According to HSE06, the V-W compound V3W2 (C2/m, No. 12) has a volume of 14.1 Å3/atom.

At the r2SCAN level, vanadium tungsten silicide (VW2Si6) (Immm, No. 71) (uniaxial [100] strain of +1.6%, laterally clamped) shows a ⟨d_NN⟩ of 2.567 Å, a minimum distance from V to its nearest neighbors of 2.572 Å and a largest V–ligand distance in the first coordination shell of 2.580 Å.

According to LDA, C6H2F4 (P21/c) (at 8 GPa) has a calculated smallest direct gap of 3.580 eV.

According to r2SCAN, lead zirconium oxide (PbZrO3) (R-3, No. 148) (+1% uniaxial deformation along [0001]) has an average transverse strain of -0.084 %.

At the LDA (VWN) level, Co4Si (I4/m) (spins up-up-down) shows a largest local spin magnetic moment μ_spin of 0.000 μ_B.

According to rVV10, C3H8ClNO4 (P21/c, No. 14) (at a pressure of 1 GPa) (remark: doubtful) has a hole effective mass m_h* harmonically averaged over directions of 4.821 m0.

According to HSE06, InZnPTe (R3m, No. 160) has a calculated smallest direct gap of 1.288 eV and a hole effective mass m_h* harmonically averaged over directions of 0.216 m0.

At the HSE06 level, Tl2GeSe3 (P-1, No. 2) ((001)-plane biaxial strain: +0.75%) shows a calculated smallest direct gap of 2.028 eV and a hole effective mass m_h* harmonically averaged over directions of 0.617 m0. In the lab, unstrained Tl2GeSe3 (triclinic, P-1) shows a band gap of 1.7 eV.

At the HSE06+D3 level, PtZr3S6Se2 (P3m1, No. 156) ((0001)-plane biaxial strain: -4.5%, cell clamped out of plane) shows a calculated E_g of 0.46 eV.

At the HSE06 level, MnCo2InN (P4/mmm) (+1.6% uniaxial strain along [001], other dimensions held) shows a calculated E_g of 0.00 eV.

At the r2SCAN level, Mg4La4Li3CdIn4 (P-43m) shows a Poisson's ratio ν_H in the Hill approximation of 0.269, a longitudinal sound velocity v_l (polycrystalline) of 3.889 km/s, a transverse sound velocity v_t of the polycrystalline aggregate of 2.185 km/s and a θ_D^el of 245.7 K.

At the EAM (force field) level, the Mg-Au-Cu compound Mg2AuCu3 (R-3m, No. 166) (remark: doubtful: it relaxed to a cell whose proportions differ from the given one's by over 8%) shows an isotropic shear modulus μ (Hill approximation) of 32.48 GPa, a Young's modulus E in the Hill approximation of 88.08 GPa, an elastic constant C11 of 135.8 GPa, an elastic constant C12 of 74.95 GPa, an elastic constant C13 of 83.11 GPa and an elastic constant C33 of 172.0 GPa.

According to r2SCAN, the V-Pt-Ni compound V2PtNi3 (P4/mmm, No. 123) has a bulk modulus B_0 of 234 GPa.

According to AM05, RuCo4Ni5 (P3m1) has an electronic DOS in a window of about ±0.2 eV centered on the Fermi energy of 1.317 states/eV per atom, a spin polarisation in the vicinity of the Fermi level of -59.39 % and a largest local spin magnetic moment μ_spin of 1.685 μ_B.

At the HSE12s level, the Y-Ga compound YGa (Cmcm, No. 63) (-1% uniaxial deformation along [100]) shows a calculated E_g of 0.00 eV.

According to r2SCAN, the Ta-Nb-Pd compound Ta8Nb2Pd (C2/m, No. 12) (+0.8% uniaxial deformation along [010]) has a cell length a of 16.60 Å, a cell length b of 3.344 Å, a c of 7.299 Å, a density of 14.78 g/cm³, a ⟨d_NN⟩ of 2.837 Å and a minimum distance from Nb to its nearest neighbors of 2.840 Å.